Computed values

1. LaGaOSeS (P21/m): HSE06 formation energy per atom -2.00 eV/atom
2. cubic Zn2AgZr (Fm-3m): HSEsol+SOC density of electronic states g(E) within roughly 0.2 eV on either side of the Fermi level 0.363 states/eV per atom, average electron speed at the Fermi level 6.548 10⁵ m/s